Ru(acac)2(CO)2* → Ru(acac)(CO)2* + acac* on Ru(0001)/NH (3.8 NH per nm²), 1.59 nm² cell, acac: acetylacetonate by RPBE//rev-vdW-DF2 (remark: any barrier to entering the layer is left out; DFT didn't follow the whole path) → apparent activation barrier, referenced to the gas-phase reactant 1.94 eV
the reaction MoCp(CO)2(NO)* → Mo(cyclo[CCHCHCHCH])(CO)2(NO)* + H* on Mo(110) precovered with 11.4 O per nm², 1.75 nm² cell by RPBE//rev-vdW-DF2 (remark: the layer has a lower arrangement that the search missed; the layer rearranges into a higher form than its reference, and a lower one may exist) → apparent activation barrier, referenced to the gas-phase reactant 1.19 eV, change in apparent activation energy relative to the clean surface, both measured from the gas phase 2.39 eV
the reaction Ir(CH2CHCH2)3* → Ir(CH2CHCH2)2* + CH2CHCH2* on Ir(211) precovered with 7.7 CO per nm², 1.82 nm² cell by r2SCAN+rVV10//rev-vdW-DF2 (remark: the same calculation in rev-vdW-DF2 missed its lab check on clean surfaces' barriers; any barrier to entering the layer is left out) → apparent activation barrier, referenced to the gas-phase reactant -2.80 eV